short-circuited Pt(111)/Hf0.5Zr0.5O2(111)/Pt(111) capacitor with the film in the ferroelectric Pca2_1 phase, 6 cation planes thick, ordered alloy, fcc Pt strained to fit the film, abrupt single-domain model, polarization counted from cubic fluorite, polarized from bottom to top, with one O vacancy just above cation plane 5 from the bottom (by its place in the cubic fluorite), on a site that is fourfold in the bulk, one per 45 Å², neutral cell / PBEsol on r2SCAN+rVV10 geometries (remark: not checked against measurements; an electrode reconstructed) / formation energy of a vacancy with respect to O2 at 0 K, without correction 5.12 eV